Computed values

Task: estimate the r2SCAN+rVV10, against HSE06's band edges result for a silicon atom occupying a phosphorus lattice site in AgP15 (P-1, #2).
Answer: energy separation between the deepest defect level and the nearest band edge 0.74 eV, acceptor level above the VBM 0.74 eV, classical capture barrier 1.14 eV and E_peak of the acceptor emission 0.78 eV

Q: What does r2SCAN, against HSE06's band edges give for a cobalt interstitial in Mg2Ti3O8 (P63mc, #186)?
A: The energy separation between the deepest defect level and the nearest band edge is 2.14 eV.

Q: What does r2SCAN+rVV10, against HSE06's band edges give for an antimony atom occupying a tellurium lattice site in ordered Cd0.2Zn0.8Te (P3m1, #156)?
A: The energy separation between the deepest defect level and the nearest band edge is 0.74 eV and the acceptor level above the VBM is 0.74 eV.

Task: estimate the r2SCAN, against HSE06's band edges result for an aluminum interstitial in beta-iron tetraphosphide.
Answer: energy separation between the deepest defect level and the nearest band edge 0.74 eV

Q: What does r2SCAN, against HSE06's band edges give for a gallium interstitial in B-diniobium pentoxide?
A: The energy separation between the deepest defect level and the nearest band edge is 0.64 eV.

Q: What does r2SCAN, against HSE06's band edges give for interstitial Al in wurtzite GaN (P63mc)?
A: The energy separation between the deepest defect level and the nearest band edge is 0.66 eV.

Q: What does r2SCAN, against HSE06's band edges give for an yttrium atom occupying a vanadium lattice site in ilmenite-type CuVO3 (R-3, #148)?
A: The energy separation between the deepest defect level and the nearest band edge is 0.27 eV.

Task: estimate the r2SCAN, against HSE06's band edges result for interstitial Cd in Sr3W2O9 (C2/c).
Answer: energy separation between the deepest defect level and the nearest band edge 0.55 eV